{"compound": "individual Mn atom on a free-standing 1H-MoTe₂ monolayer in which O occupies one Te site of the upper Te plane", "method": "r²SCAN+rVV10", "remark": "this method missed its lab check", "E_b at the lowest-energy site, relative to the free atom (positive = bound) [eV]": 1.90, "penetration transition-state energy vs. free atom [eV]": -0.42, "formation energy at the most stable site, referenced to bulk Mn [eV]": 1.55, "energy relative to bulk Mn at the transition state for passing through [eV]": 3.04, "energy of the lowest-energy site referenced to the adatom on the pristine sheet [eV]": -1.05, "energy change from an adatom on the pristine sheet to the transition state for crossing the sheet [eV]": 0.43}